Calculated properties

Formula, Case, Theory, Remark, Transition level above valence band of 4H-SiC (+2/0) [eV]
"near-interface V_O for SiO2 on polar 4H-SiC faces, model 3", "depth 5.3 Å from interface 1 into amorphous SiO2, 4H-SiC Si face (0001), site bonded to 2 Si", r²SCAN, one site in one model; not converged with the cell's size; the same calculation in HSE06 missed its lab check, 0.58